Calculated properties

BaSrCd2As4O14 [P1, No. 1]; PBEsol; excess enthalpy over a mechanical mixture of P-1 BaCdAs2O7 and P-1 SrCdAs2O7 4.079 meV/atom